Computed values

Pd3Au(100) surface (No. 139), 3.9 Å thin film; r²SCAN+SOC (remark: doubtful: it includes the strain energy of another functional's geometry); surface energy σ: 1.7 J m-2
La3PdGa3Ge2(10-10) surface (No. 189), 12.5 Å thin film; r2SCAN; avg. NN distance r_NN: 2.759 Å; z_max − z_min of the slab's atomic positions: 11.35 Å; minimum nearest-neighbour distance: 2.589 Å
Mg2ScPd2 (No. 164); r2SCAN; mean density of states in a window of roughly ±0.4 eV centred on E_F: 0.526 states/eV per atom
germanium carbide (No. 136); HSE12; calculated energy gap: 3.3 eV
Ca2Pd4Ga3Sb (No. 115), neutral vacant palladium site (site 2 of 3), 30-atom host supercell, chemical potentials taken from the elemental phases; PET-OMAD-S (machine-learned potential); energy of formation: 1.5 eV
CaYCu2Ge2 (P-3m1), neutral Cu-on-Ge antisite, 24-atom cell; HSE06; mean density of states in a window of roughly ±0.4 eV centred on E_F: 0.293 states/eV per atom
ZrOTe (P4/nmm); rVV10; harmonic mean of the directional hole effective masses: 0.446 m₀
In4Ga3AlSe8 (No. 111), neutral vacant gallium site (site 3 of 3), simulation box of 32 atoms; HSE06; mean density of states in a window of roughly ±0.4 eV centred on E_F: 0.305 states/eV per atom